Calculated properties

Formula	Case	Functional	Remark	Result
HCN* → CH* + N* on the Al-terminated θ-CuAl₂(001) surface	-	harmonic transition-state theory on RPBE//rev-vdW-DF2	the surface itself rearranges	200 °C forward rate constant, log10(k/s⁻¹) 2.9; 300 °C forward rate constant, log10(k/s⁻¹) 4.7; 400 °C forward rate constant, log10(k/s⁻¹) 6.0
CH₂C(CH₂)N* dissociation to CH₂CN* + CH₂* on NiSi₂(111)-Si	-	harmonic transition-state theory on optB88-vdW//rev-vdW-DF2	the same calculation in rev-vdW-DF2 missed its lab check on barriers	200 °C forward rate constant, log10(k/s⁻¹) -6.0; 300 °C forward rate constant, log10(k/s⁻¹) -2.6; 400 °C forward rate constant, log10(k/s⁻¹) -0.2; log10 of the reverse rate constant in s⁻¹ at 300 °C, per site at unit coverages 6.0
reaction MoH2Cp2* → MoH2(Cp)* + (Cp)* on Mo(110) precovered with 11.4 O per nm²	cell cross-section 1.75 nm^2	harmonic transition-state theory on r²SCAN+rVV10//rev-vdW-DF2	the same calculation in rev-vdW-DF2 missed its lab check on clean surfaces' barriers; the layer has a lower arrangement that the search missed; the barrier may be far too high, as the path may not begin at the reactant's lowest pose; may be too fast, as any rise to the separated fragments isn't counted	200 °C forward rate constant, log10(k/s⁻¹) -8.0; 300 °C forward rate constant, log10(k/s⁻¹) -4.2; 400 °C forward rate constant, log10(k/s⁻¹) -1.5; decadic logarithm of the reactive sticking coefficient at 300 °C in the absence of blocking by the layer -2.7
bond-breaking step that turns adsorbed CH₃NH₂ into adsorbed CH₂NH₂ plus hydrogen adatom on Al/Rh-terminated RhAl(110)	-	harmonic transition-state theory on RPBE//rev-vdW-DF2	-	200 °C forward rate constant, log10(k/s⁻¹) 1.5; 300 °C forward rate constant, log10(k/s⁻¹) 3.3; 400 °C forward rate constant, log10(k/s⁻¹) 4.7; log10 of the reverse rate constant in s⁻¹ at 300 °C, per site at unit coverages 6.3; log10 of the reaction probability per gas-surface collision at 300 °C -9.6
surface reaction cyclo[C(CHC)CHCCHCHCH](ads) → cyclo[C(CHC)CCCHCHCH](ads) + H(ads) on Ru(0001)	-	harmonic transition-state theory on RPBE//rev-vdW-DF2	-	200 °C forward rate constant, log10(k/s⁻¹) 9.3; 300 °C forward rate constant, log10(k/s⁻¹) 10.1; 400 °C forward rate constant, log10(k/s⁻¹) 10.7; log10 of the reverse rate constant in s⁻¹ at 300 °C, per site at unit coverages 6.8
the reaction TiCl2* → TiCl* + Cl* on N/Ti-terminated TiN(100)	-	harmonic transition-state theory on optB88-vdW//rev-vdW-DF2	the same calculation in rev-vdW-DF2 missed its lab check on barriers; the saddle has no imaginary mode on a rigid slab	200 °C forward rate constant, log10(k/s⁻¹) -4.2; 300 °C forward rate constant, log10(k/s⁻¹) -1.2; 400 °C forward rate constant, log10(k/s⁻¹) 0.9; log10 of the reverse rate constant in s⁻¹ at 300 °C, per site at unit coverages 10.8
the reaction TiI4* + Si* → TiI3* + SiI* on Si/Ti-terminated C54-TiSi2(131) (axes a < b < c)	-	harmonic transition-state theory on RPBE//rev-vdW-DF2	close to its periodic image, so may depend on the cell's size	log10 of the forward rate coefficient in s⁻¹ per surface site at 200 °C, for unit coverages of the reactants 1.2; log10 of the forward rate coefficient in s⁻¹ per surface site at 300 °C, for unit coverages of the reactants 3.1; log10 of the forward rate coefficient in s⁻¹ per surface site at 400 °C, for unit coverages of the reactants 4.5
surface reaction CpAl(CH₃CH(CH₂)CH₃)2(ads) → Al(CH₃CH(CH₂)CH₃)2(ads) + Cp(ads) on Al/Ir-terminated IrAl(110)	-	harmonic transition-state theory on r²SCAN+rVV10//rev-vdW-DF2	the same calculation in rev-vdW-DF2 missed its lab check on barriers	200 °C forward rate constant, log10(k/s⁻¹) 8.6; 300 °C forward rate constant, log10(k/s⁻¹) 9.5; 400 °C forward rate constant, log10(k/s⁻¹) 10.1; log10 of the reverse rate constant in s⁻¹ at 300 °C, per site at unit coverages 9.1; log10 of the reaction probability per gas-surface collision at 300 °C 0.0
the reaction Ta((CH3)3CN)(N(CH3)2)N* → Ta((CH3)3CN)(N(CH3)2)* + N* on N-terminated ε-TaN(10-11)	-	harmonic transition-state theory on optB88-vdW//rev-vdW-DF2	the same calculation in rev-vdW-DF2 missed its lab check on barriers	200 °C forward rate constant, log10(k/s⁻¹) 1.2; 300 °C forward rate constant, log10(k/s⁻¹) 3.3; 400 °C forward rate constant, log10(k/s⁻¹) 4.8; log10 of the reverse rate constant in s⁻¹ at 300 °C, per site at unit coverages 8.0
bond-breaking step that turns adsorbed SiF₂ into adsorbed SiF plus fluorine adatom on Co/Si-terminated CoSi(100)	-	harmonic transition-state theory on RPBE//rev-vdW-DF2	-	200 °C forward rate constant, log10(k/s⁻¹) 2.8; 300 °C forward rate constant, log10(k/s⁻¹) 4.4; 400 °C forward rate constant, log10(k/s⁻¹) 5.5; log10 of the reverse rate constant in s⁻¹ at 300 °C, per site at unit coverages 10.3; log10 of the reaction probability per gas-surface collision at 300 °C 0.0
the reaction AlH3I* → AlH3* + I* on Al-terminated γ-TiAl(110)	-	harmonic transition-state theory on rev-vdW-DF2	this method missed its lab check on barriers; a bond is so stretched that an adsorbate may be little more than its pieces	200 °C forward rate constant, log10(k/s⁻¹) 7.4; 300 °C forward rate constant, log10(k/s⁻¹) 8.3; 400 °C forward rate constant, log10(k/s⁻¹) 9.0
bond-breaking step that turns adsorbed SiI₂ into adsorbed SiI plus iodine adatom on Ni/Si-terminated NiSi(111)	-	harmonic transition-state theory on r²SCAN+rVV10//rev-vdW-DF2	the same calculation in rev-vdW-DF2 missed its lab check on barriers; the surface itself rearranges; a bond is so stretched that an adsorbate may be little more than its pieces; the saddle has no imaginary mode on a rigid slab; the barrier may be too low, as DFT didn't follow the whole path	200 °C forward rate constant, log10(k/s⁻¹) 12.0; 300 °C forward rate constant, log10(k/s⁻¹) 12.1; 400 °C forward rate constant, log10(k/s⁻¹) 12.1
bond-breaking step that turns adsorbed CH₃NH into adsorbed CH₂NH plus hydrogen adatom on Al/Co-terminated CoAl(110)	-	harmonic transition-state theory on RPBE//rev-vdW-DF2	-	200 °C forward rate constant, log10(k/s⁻¹) 7.4; 300 °C forward rate constant, log10(k/s⁻¹) 8.3; 400 °C forward rate constant, log10(k/s⁻¹) 9.0; log10 of the reverse rate constant in s⁻¹ at 300 °C, per site at unit coverages 3.9
RhCl(PF₃)₂(ads) → Rh(PF₃)₂(ads) + Cl(ads) on Rh(111) at a H precoverage of 5.1 nm⁻²	cell cross-section 1.57 nm^2	harmonic transition-state theory on rev-vdW-DF2	this method missed its lab check on clean surfaces' barriers; it may split as it lands; may be too fast, as any rise to the separated fragments isn't counted	200 °C forward rate constant, log10(k/s⁻¹) 11.8; 300 °C forward rate constant, log10(k/s⁻¹) 12.0; 400 °C forward rate constant, log10(k/s⁻¹) 12.2
the reaction Si2H6* → 2 SiH3* on Si-terminated tetragonal MoSi2(112) precovered with 7.3 O per nm²	1.24 nm² cell	harmonic transition-state theory on optB88-vdW//rev-vdW-DF2	the same calculation in rev-vdW-DF2 missed its lab check on clean surfaces' barriers; the surface itself rearranges; the layer rearranges into a lower form than its reference; the layer has a lower arrangement that the search missed; counts from the reactant's rearranged layer; may include a further rebuilding of the surface; DFT didn't follow the whole path	200 °C forward rate constant, log10(k/s⁻¹) 6.0; 300 °C forward rate constant, log10(k/s⁻¹) 7.1; 400 °C forward rate constant, log10(k/s⁻¹) 7.8; log10 of the reverse rate constant in s⁻¹ at 300 °C, per site at unit coverages -7.9
decomposition of adsorbed SiIN(C(CH₃)(NCH₃))(CH₃) to adsorbed SiN(C(CH₃)(NCH₃))(CH₃) and an adsorbed iodine atom on Si-terminated MnP-type RhSi(011) (lattice parameters b < a < c)	-	harmonic transition-state theory on rev-vdW-DF2	this method missed its lab check on barriers	200 °C forward rate constant, log10(k/s⁻¹) 10.2; 300 °C forward rate constant, log10(k/s⁻¹) 10.7; 400 °C forward rate constant, log10(k/s⁻¹) 11.1; log10 of the reverse rate constant in s⁻¹ at 300 °C, per site at unit coverages 9.6
the reaction CHCC(C)CHCHC* → CCHCHC(C)CC* + H* on Ir(211)	-	harmonic transition-state theory on optB88-vdW//rev-vdW-DF2	the same calculation in rev-vdW-DF2 missed its lab check on barriers	200 °C forward rate constant, log10(k/s⁻¹) 4.5; 300 °C forward rate constant, log10(k/s⁻¹) 6.1; 400 °C forward rate constant, log10(k/s⁻¹) 7.2; log10 of the reverse rate constant in s⁻¹ at 300 °C, per site at unit coverages 5.7
CH₂NH₂(a) → CHNH₂(a) + H(a) on the Si-terminated (111) face of CoSi₂	-	harmonic transition-state theory on RPBE//rev-vdW-DF2	-	200 °C forward rate constant, log10(k/s⁻¹) 10.7; 300 °C forward rate constant, log10(k/s⁻¹) 11.4; 400 °C forward rate constant, log10(k/s⁻¹) 11.8; log10 of the reverse rate constant in s⁻¹ at 300 °C, per site at unit coverages 11.4
reaction Ni(dmap)* → Ni(CH3N(CH3)CH2C(CH3)O)* + H* on Al/Ni-terminated NiAl(110)	dmap: 1-dimethylamino-2-propoxide	harmonic transition-state theory on optB88-vdW//rev-vdW-DF2	the same calculation in rev-vdW-DF2 missed its lab check on barriers; the barrier may be too low, as DFT didn't follow the whole path	200 °C forward rate constant, log10(k/s⁻¹) 2.5; 300 °C forward rate constant, log10(k/s⁻¹) 4.4; 400 °C forward rate constant, log10(k/s⁻¹) 5.7; log10 of the reverse rate constant in s⁻¹ at 300 °C, per site at unit coverages 9.5
surface reaction CpAl(N(CH₃)₂)2(ads) → Al(N(CH₃)₂)2(ads) + Cp(ads) on Al/Sc-terminated Al₃Sc(111)	-	harmonic transition-state theory on RPBE//rev-vdW-DF2	-	200 °C forward rate constant, log10(k/s⁻¹) 13.0; 300 °C forward rate constant, log10(k/s⁻¹) 13.1; 400 °C forward rate constant, log10(k/s⁻¹) 13.1; log10 of the reverse rate constant in s⁻¹ at 300 °C, per site at unit coverages 0.4; log10 of the reaction probability per gas-surface collision at 300 °C -6.6
Cu(CH₃)* → Cu* + CH₃* on the Cu(111) surface	-	harmonic transition-state theory on rev-vdW-DF2	this method missed its lab check on barriers	200 °C forward rate constant, log10(k/s⁻¹) 6.7; 300 °C forward rate constant, log10(k/s⁻¹) 7.7; 400 °C forward rate constant, log10(k/s⁻¹) 8.3; log10 of the reverse rate constant in s⁻¹ at 300 °C, per site at unit coverages 10.4
Mo(HCl)(NH₂)Cl₂* dissociation to Mo(NH₂)Cl₂* + HCl* on β-Mo₂N(001) (Mo/N termination)	-	harmonic transition-state theory on RPBE//rev-vdW-DF2	the barrier may be far too high, as the path may not begin at the reactant's lowest pose; further bonds break past the saddle	200 °C forward rate constant, log10(k/s⁻¹) 6.6; 300 °C forward rate constant, log10(k/s⁻¹) 7.7; 400 °C forward rate constant, log10(k/s⁻¹) 8.4; log10 of the reverse rate constant in s⁻¹ at 300 °C, per site at unit coverages 8.5
SiH₂CH₃(a) → SiHCH₃(a) + H(a) on the Si-terminated (10-12) face of TaSi₂	-	harmonic transition-state theory on rev-vdW-DF2	this method missed its lab check on barriers; further bonds break past the saddle	200 °C forward rate constant, log10(k/s⁻¹) 13.0; 300 °C forward rate constant, log10(k/s⁻¹) 13.0; 400 °C forward rate constant, log10(k/s⁻¹) 13.1
the reaction CH3N(C)CCHN(CH2)CH2* → CH2N(CH2)CHC* + CH3NC* on Ni-terminated δ-Ni2Si(100) (axes b < a < c)	-	harmonic transition-state theory on RPBE//rev-vdW-DF2	-	200 °C forward rate constant, log10(k/s⁻¹) 4.5; 300 °C forward rate constant, log10(k/s⁻¹) 6.1; 400 °C forward rate constant, log10(k/s⁻¹) 7.3; log10 of the reverse rate constant in s⁻¹ at 300 °C, per site at unit coverages 1.1